Computed values

compound & case & functional & remark & ΔE$_{seg}$, 9th → 3rd atomic layer (< 0 if favourable) [eV] & segregation energy from the ninth to the fifth atomic layer (negative if favourable) [eV] & ΔE$_{seg}$, 9th → 7th atomic layer (< 0 if favourable) [eV] \\
\hline
clean GaAs(001)-c(4×4)β, strained by −3.0% in its plane & neutral In atom on Ga's site, 1.20 nm² cell & HSE06-D3(BJ)//r2SCAN+rVV10 & r2SCAN+rVV10 missed its lab check & -0.25 & -0.05 & -0.04 \\
H-covered InP(001)-2×2 & neutral O atom on P's site, one H on each dimer, 1.39 nm² cell & rev-vdW-DF2//r2SCAN+rVV10 & r2SCAN+rVV10 missed its lab check & -0.54 & -0.07 & -0.09 \\